DFT results

crystal & space group & theory & mean atomic volume [Å³/atom] \\
\hline
cubic Sr$_2$AuP & Fm$\bar{3}$m, #225 & TM & 26 \\